{"compound": "FeRb2I4", "space_group": "P21", "system": "Te_I (site 1 of 4), 1 in every 16 substituted", "method": "PBEsol", "calculated HOMO-LUMO energy gap ΔEHL [eV]": 0.000}
{"compound": "Zr5S4", "space_group": "I4/m", "method": "PET-OMat-S (machine-learned potential)", "elastic constant C44 [GPa]": 58.46, "frequency of the highest optical mode at Γ in the computed cell [cm-1]": 311.5, "VRH Poisson's ratio": 0.273, "longitudinal sound velocity vl (polycrystalline) [km/s]": 5.418, "polycrystalline shear wave velocity [km/s]": 3.027, "ΘD (elastic) [K]": 367.2}
{"compound": "Sn2CuLa8", "space_group": "P-1", "system": "(010) surface, 19.3 Å thick film", "method": "HSE06", "density of states within about 0.2 eV of the Fermi energy [states/eV per atom]": 0.730}
{"compound": "Ti4GaN2", "space_group": "Cmcm", "method": "LDA", "remark": "doubtful: it includes the strain energy of another functional's geometry", "E_form [eV/atom]": -1.53}
{"compound": "Li2CaBr4", "space_group": "C2/m", "system": "(110) surface, 12.1 Å film", "method": "TASK", "ionization energy [eV]": 7.49}
{"compound": "NaICl2", "space_group": "P63/mmc", "system": "(10-10) surface, 11.4 Å film", "method": "PET-OMAD-S (machine-learned potential)", "E_surf [J/m2]": 0.07}
{"compound": "Ni7Mo6", "space_group": "R-3m", "system": "(10-11) surface, 8.0 Å thick film", "method": "HSEsol", "calculated E_gap [eV]": 0.00}
{"compound": "AgBaO2", "space_group": "P4/mmm", "system": "Ca_Ba, 25% Ca-doped", "method": "r2SCAN", "unit cell dimension a [Å]": 4.238, "length of lattice vector c [Å]": 3.538, "average distance from the impurity site to the 8 nearest atoms [Å]": 2.638, "relative change in volume per atom [%]": -5.037}